Simulation summary

Compound	Case	Functional	Remark	Result
Si replacing Mo at the (114)[1-10] STGB in C11b MoSi<sub>2</sub>	substituting on the most compressed Mo site, one antisite atom per 0.81 nm²	r²SCAN	not checked against measurements	E<sub>seg</sub> vs. substitutional solute in bulk MoSi<sub>2</sub> (E<sub>seg</sub> < 0: segregation favored) -0.64 eV
B on the Si site at the coincidence interface between the (110) face of tetragonal MoSi<sub>2</sub> and two graphene layers	one solute per 0.71 nm² of interface, 4:13 surface-cell match, rotation angle 13.9°, graphene under 2.1% and 1.8% in-plane strain	rev-vdW-DF2	not checked against measurements; an idealized interface, with no sites tried inside the graphene; the solute relaxes over 1 Å off that site	solute binding energy at the most stable site relative to a substitutional site in bulk MoSi<sub>2</sub>, negative if bound -0.10 eV
Sb substituting for Si at the coincidence interface of tetragonal MoSi2(110) with N-terminated TiN(111)	substituting on the most open Si site, one solute atom per 0.71 nm², matched at 4:9 surface cells, rotated by 0.1°, TiN strained by 0.9% and 0.6%	r²SCAN	not checked against measurements; an idealized interface, with no sites tried inside the TiN	E<sub>seg</sub> vs. substitutional solute in bulk MoSi<sub>2</sub> (E<sub>seg</sub> < 0: segregation favored) -1.77 eV
phosphorus substituted on an Si site at the coincidence interface of tetragonal MoSi<sub>2</sub>(110) with O-terminated low (α) quartz SiO<sub>2</sub>(0001)	one solute atom per 1.59 nm², with SiO<sub>2</sub> strained 4.4% and 4% to fit a 9:7 surface-cell match at 19° rotation	PBEsol	not checked against measurements; an idealized interface, with no sites tried inside the SiO2; the partner has distorted	solute binding energy at the most stable site relative to a substitutional site in bulk MoSi<sub>2</sub>, negative if bound -0.54 eV